crystal; case; theory; remark; transition level above valence band of In0.5Ga0.5As (0/-1) [eV]
a Ga vacancy near the interface of Al2O3 on As-terminated In0.5Ga0.5As(001); 5.4 Å into the In0.5Ga0.5As from interface 2, the lower As-terminated (001) face of In0.5Ga0.5As against Al2O3, at a site bonded to 4 As; HISS; "one site in one model; a metastable level in HSE06; the defect moves or rebonds away from this site; includes a wider rearrangement of the stack; the same calculation in HSE06 missed its lab check"; 0.36